First-principles data

We ran LDA on HfRh$_4$Zn$_2$Si (P4/mmm) and found that its density of states within about 0.2 eV of the Fermi level is 0.214 states/eV per atom.